First-principles data

| Formula | Symmetry | Case | Theory | Remark | Result | expt. |
|---|---|---|---|---|---|---|
| LN-type zinc metatitanate | - | Rh_Zn, site fraction 1/8 | DFT-HSE06 | doubtful: the run may have ended in a false, metastable or unconverged electronic or spin state | substitution energy 3.02 eV | - |
| TaCo3Al2 | P4/mmm, #123 | - | WC | - | electronic DOS in a window of about ±0.4 eV centered on the Fermi energy 0.576 states/eV per atom | - |
| ordered Cd0.75Hg0.25S0.75Se0.25 (010) | Cm, #8 | 6.3-Å-thick slab | HSEsol | - | electron affinity χ 3.95 eV | - |
| cubic uranium nitride | - | - | MACE-MPA-0 (machine-learned potential) | - | Hill shear modulus 71.52 GPa; Young's modulus (Voigt–Reuss–Hill average) 192.1 GPa; elastic constant C11 339.1 GPa; elastic constant C12 135.6 GPa; elastic constant C44 56.31 GPa; VRH Poisson's ratio 0.343 | shear modulus = 101 GPa (NaCl type), Young's modulus = 261.84 GPa (293 K), Poisson's ratio = 0.24 (cubic) |
| Sc4Sb3Se | Pmm2 | Te substituting for Se, 1 in 4 | r2SCAN+SOC | doubtful: it includes the strain energy of another functional's geometry | substitution energy 0.69 eV | - |
| CsPdO6I | P312, #149 | - | r2SCAN+D3(BJ)-ATM | - | mean atomic volume 17.4 Å³ per atom | - |
| TaPd2 (010) | Immm, #71 | 9.6-Å-thick slab | DFT-PBEsol | - | E_vac − EF 4.63 eV | - |
| CaSn4Se5 | Immm, #71 | v_Se[0] (site 1 of 3), 30-atom supercell | TM | - | theoretical highest occupied to lowest unoccupied eigenvalue gap 0.178 eV | - |
| SrTeO4 | C2/c | neutral Sr-on-Te antisite, 24-atom cell, from the pure elements | DFT-PBEsol | doubtful: two programs disagree under PBEsol | ΔEf 3.30 eV | - |
| CdZn4SSe4 | I-4m2 | - | DFT (LDA) | - | effective mass of electrons 0.08 mₑ | - |
| double perovskite Sr2ScSbO6 (010) | P21/c, #14 | 5.7-Å-thick slab | DFT-HSE06 | - | theoretical lowest direct band-gap energy E_dir 4.098 eV | - |
| Ag7In3 (110) | C2/m, #12 | 8.1-Å-thick slab | DFT-HSE06 | doubtful: it includes the strain energy of another functional's geometry | surface energy 0.80 J m⁻² | - |
| KF (potassium fluoride) | Pm-3m, #221 | (110)-oriented surface, 13.5-Å-thick slab | WC | doubtful: the pseudopotential, basis or grid may have caused an error | theoretical bandgap energy 5.78 eV | bulk KF (rock salt, Fm-3m): band gap = 10.8 eV (mostly low-temperature values) |
| YRh2Zn4 | P42/mnm, #136 | - | PET-OMat-S (machine-learned potential) | without LO-TO splitting | highest Γ-point phonon frequency 227 cm-1 | - |
| In7AsSb6 | Cm, #8 | Sn_In (site 7 of 7), site fraction 1/21 | DFT-r2SCAN | - | substitution energy 0.93 eV | - |
| Fe2Al | I4/mmm | - | SevenNet-l3i5 (machine-learned potential) | - | mean atomic volume 12.3 Å³ per atom | - |
| Mg8Ru4Al3In | Imm2 | - | DFT-r2SCAN | - | electronic DOS in a window of about ±0.4 eV centered on the Fermi energy 0.506 states/eV per atom; ΔE_mix vs. P63/mmc Mg2RuIn and P63/mmc Mg2RuAl 6.767 meV per atom | - |
| Fe5Pt5Pd2 | C2/m | (100) surface, 6.0 Å film | DFT-r2SCAN | - | E_vac − EF 4.70 eV | - |
| BaSr2Zn | P4/mmm, #123 | - | MACE-MPA-0 (machine-learned potential) | - | wavenumber of the lowest-lying optical phonon at the Brillouin zone centre (negative if imaginary) 42.12 cm-1 | - |
| HfCuAl2 | P4/mmm, #123 | Cu_Hf[0], 32-atom supercell | SG4 | - | electronic DOS in a window of about ±0.4 eV centered on the Fermi energy 0.386 states/eV per atom | - |
| Sc6Ru5Ag (001) | Immm, #71 | 6.7-Å-thick slab | DFT-r2SCAN | - | nearest-neighbor distance averaged over all atoms 2.750 Å; z_max − z_min of the slab's atomic positions 4.709 Å; smallest interatomic separation 2.692 Å | - |
| antiperovskite Ti3AlC | - | - | MVS | - | electronic DOS in a window of about ±0.4 eV centered on the Fermi energy 0.593 states/eV per atom | - |
| In2PAs | Pmn21 | (110) surface, 8.2 Å film | MGGAC | - | ionization potential (IP) 5.33 eV | - |
| Sc5PSe4 | I4/m, #87 | - | PET-OMAD-S (machine-learned potential) | - | wavenumber of the lowest-lying optical phonon at the Brillouin zone centre (negative if imaginary) 90.20 cm-1 | - |
| Sn5Se7 | C2/m, #12 | - | mBEEF | doubtful: it includes the strain energy of another functional's geometry | formation energy -0.30 eV atom⁻¹ | - |
| NiAgBi2 (10-10) | P-3m1, #164 | 11.1-Å-thick slab | PET-OMat-S (machine-learned potential) | - | surface energy 0.50 J m⁻² | - |
| Fe7InN2 | Fm-3m, #225 | Si_In, site fraction 1/4 | DFT-PBEsol | doubtful | total spin magnetic moment of the cell 43.58 μB | - |
| IrCoPtAl | P4mm | Ge substituting for Al, 25% Ge | DFT-r2SCAN | - | lattice parameter a 2.810 Å; lattice parameter c 6.924 Å; average distance from the impurity site to the 12 nearest atoms 2.675 Å; per-atom volume change ΔV/V0 0.895 % | - |
| TiVCoAl (110) | F-43m, #216 | 4.2-Å-thick slab | DFT-PBEsol | - | magnetization M 0.75 Bohr magnetons per atom | - |
| Pd2Cu2Sn | C2/m, #12 | Pt_Pd, site fraction 1/12 | DFT-HSE06 | - | electronic DOS in a window of about ±0.4 eV centered on the Fermi energy 0.292 states/eV per atom | - |
| NbSn2S6 | P-31m, #162 | 2D form, 3L | rVV10 | - | energy of cleavage 0.27 J m⁻² | - |
| B2NP (100) | P-4m2, #115 | 7.2-Å-thick slab | DFT-HSE06 | - | theoretical lowest direct band-gap energy E_dir 1.572 eV | - |